formula & symmetry & method & surface formation energy [J m⁻²] \\
\hline
tetragonal BeMgP4Sn2(211) & I-4, tetragonal & r2SCAN+rVV10 & 1.0 \\
tetragonal InO4Pa(112) & I41/amd, tetragonal & r²SCAN & 0.9 \\
orthorhombic CaCuIn2(170) & Cmcm, orthorhombic & r²SCAN & 0.8 \\
rhombohedral NbNi(10-11) & R-3m, rhombohedral & r²SCAN & 2.6 \\